First-principles data

Crystal	Space group	Case	Method	Remark	Result	experimental value
ordered NiGe0.5Si0.5	P21/m, monoclinic	-	PBEsol	doubtful: it includes the strain energy of another functional's geometry	energy of formation -0.45 eV/atom	-
Zr2Ti2VN5	Imm2, orthorhombic	-	LDA	-	net moment 0.00 μB/atom	-
Sb2SSeTe	R3m, rhombohedral	-	PBE+D3(BJ)	-	energy of formation -0.20 eV/atom	-
B2 rhodium aluminide	-	(110) face, film thickness 12.7 Å	optB86b-vdW	-	computed band gap 0.00 eV	-
TiTaNbC3	Imm2, orthorhombic	-	r2SCAN	-	density of states within about 0.2 eV of the Fermi level 0.296 states/eV per atom	-
ordered In0.5Al0.5P	P-4m2, tetragonal	(100) face, film thickness 14.0 Å	optB86b-vdW	-	computed smallest direct gap 1.475 eV	In0.5Al0.5P (alloy, F-43m): smallest direct gap 2.61 eV (film, 6e+17 carriers per cm³, p-type cladding layer in laser structure, photoreflectance)
Sb6SSe4Te4	Cm, monoclinic	freestanding sheet, 2L	LDA	doubtful	electron affinity 5.16 eV	-
NbVO5	Cc, monoclinic	Cl incorporated on the O sublattice (Cl_{O}) (site 5 of 5), 1-in-20 replacement	r2SCAN	doubtful: it includes the strain energy of another functional's geometry	substitution energy 1.77 eV	-
1T-stannic selenide	P-3m1, trigonal	freestanding sheet, 1-layer-thick film	HSE06@PBE	-	computed band gap 1.38 eV	bulk SnSe2 (P-3m1): band gap 1.05 eV (approximate value)
Co2PdNiGe4	Pm	Cu substituting for Co (6-fold site), 25% Cu	PBEsol	-	lattice constant a 5.503 Å; lattice constant b 3.354 Å; lattice constant c 5.960 Å; mean distance from the doped site to its 6 nearest neighbours 2.443 Å; change in volume per atom 1.327 %	-
MnP-type molybdenum monoarsenide	-	(110) face, film thickness 8.9 Å	PBE	-	density of states within about 0.2 eV of the Fermi level 0.682 states/eV per atom	-
WVS4	P-6m2	neutral V interstitial, 24-atom cell, from the pure elements	SevenNet-l3i5 (machine-learned potential)	doubtful: it includes the strain energy of another functional's geometry	defect formation energy -0.78 eV	-
NaHF2	I4/mcm	neutral H interstitial, 32-atom cell, from the pure elements	PBE	-	defect formation energy 4.15 eV	-
Sr2HfTiO6	I4/m	(100) surface, 11.3 Å film	PBE	-	electron affinity 3.08 eV	-
strontium lanthanum gallate	I4mm, tetragonal	(100) face, film thickness 9.6 Å	HSE06@PBE	-	computed smallest direct gap 4.117 eV	-
YScGaAlN4	P2/m, monoclinic	-	PBEsol	-	hole mass (harmonic mean over directions) 0.229 m_e	-
Si5Ge3	P-43m	-	mBJ	-	computed band gap 1.22 eV	-
Bi2InSbTe6	Pm, monoclinic	freestanding sheet, 2L	PBE+D3	-	cleavage energy 0.40 J/m2	-
SrCuOS	Pm, monoclinic	Se incorporated on the S sublattice (Se_{S}) (next to 1 Cu), 1-in-8 replacement	AM05	doubtful	density of states within about 0.4 eV of the Fermi level 0.331 states/eV per atom	-
Sr2CuO4	I4/mmm, tetragonal	-	AM05	doubtful	density of states within about 0.4 eV of the Fermi level 0.465 states/eV per atom	-
Ti2CuAl	Pmmm, orthorhombic	neutral antisite Al on the Cu sublattice (Al_{Cu}), 32 atoms per supercell	LDA	-	density of states within about 0.4 eV of the Fermi level 0.919 states/eV per atom	-
NiPt	R-3m, rhombohedral	(10-10) face, film thickness 6.2 Å	PBEsol	-	density of states within about 0.2 eV of the Fermi level 1.639 states/eV per atom; spin polarisation near the Fermi level -55.89 %; largest spin moment on one atom 0.869 μB	-
Si5C	Imm2, orthorhombic	(100) face, film thickness 5.3 Å	PBEsol	-	density of states within about 0.2 eV of the Fermi level 0.550 states/eV per atom	-
BiSbSe2Te	R3m, rhombohedral	As incorporated on the Te sublattice (As_{Te}), As doping level: 25%	PBE+D3(BJ)	-	lattice constant a 4.118 Å; lattice constant c 28.56 Å; mean distance from the doped site to its 6 nearest neighbours 3.026 Å; change in volume per atom -3.191 %	-
In3GaAlP5	Imm2, orthorhombic	-	PBEsol+D3(BJ)	-	computed widest gap near the Fermi level 1.005 eV; computed gap between filled and empty levels 1.005 eV	-
AgTiGe	-	thin film exposing the (10-10) face, thickness ≈ 12 Å, indices referred to the ordered cell, Pd substituted for the outermost Ag	r2SCAN	doubtful	work function 3.83 eV	-
strontium dichloride	Pnnm, orthorhombic	-	PET-OMAD-S+D3(BJ) (machine-learned potential)	-	energy of formation -2.60 eV/atom	SrCl2 (Fm-3m): formation enthalpy -828.4 kJ/mol, or -2.862 eV/atom (298 K)
ZnNiTe2	P-3m1, trigonal	(10-10) face, film thickness 14.6 Å	PET-OMat-S (machine-learned potential)	-	surface energy 0.17 J/m2	-
ferroelectric LiTaO3	R3c	(11-20) surface, 7.7 Å film	RPBE	-	surface energy 1.14 J/m2	-
AlBN2	-	(010) film, about 10 Å thick (on the ordered crystal's own axes)	PBE+D4	-	electron affinity 3.11 eV	-
AgCuCl2	P3m1	(11-20) surface, 7.9 Å film	HSEsol	-	computed smallest direct gap 2.866 eV	-
CoFe	Cmmm, orthorhombic	(010) face, film thickness 15.9 Å	PBEsol	-	net moment 2.17 μB/atom	-